Computed values

[r2SCAN-D4/SMD//B3LYP-D4 with 12 explicit outer waters] acid ionization of [Ta(C6H4O2)2(OH)(H2O)2] to [Ta(C6H4O2)2(OH)2]⁻ and H⁺ with loss of H2O in aqueous solution, ligand, in any protonation state: catecholate (remark: the same calculation in ωB97M-V/SMD missed its lab check; the method's mean absolute error on like measurements is 2.6 log units): pK_a at 25 °C = -0.3
[PBE0-D3(BJ)/SMD//B3LYP-D4 with no outer waters and a literature proton hydration energy] the aqueous equilibrium [Mn(C2H4NO2)(H2O)4]⁺ ⇌ [Mn(C2H4NO2)(OH)(H2O)3] + H⁺, ligand, in any protonation state: glycinate (remark: the same calculation in ωB97M-V/SMD missed its lab check; the method's mean absolute error on like measurements is 4.1 log units): pK_a at 25 °C = 13.5
[ωB97M-V/SMD//B3LYP-D4 with 12 explicit outer waters] the aqueous equilibrium [Cr(C2H3O2)(H2O)5]²⁺ ⇌ [Cr(C2H3O2)(OH)(H2O)4]⁺ + H⁺, ligand, in any protonation state: acetate (remark: this method missed its lab check; the method's mean absolute error on like measurements is 1.6 log units): pK_a at 25 °C = 4.0, standard Gibbs energy of reaction (Δ_rG°) at 25 °C = 22.6 kJ/mol
[ωB97M-V/SMD//B3LYP-D4 with no outer waters and a literature proton hydration energy] the aqueous equilibrium [Co(C3H4N2)(H2O)5]³⁺ ⇌ [Co(C3H4N2)(OH)(H2O)4]²⁺ + H⁺, ligand, in any protonation state: imidazole (remark: this method missed its lab check; the method's mean absolute error on like measurements is 4.1 log units; a species may have a lower form): pK_a at 25 °C = -5.4, standard Gibbs energy of reaction (Δ_rG°) at 25 °C = -30.6 kJ/mol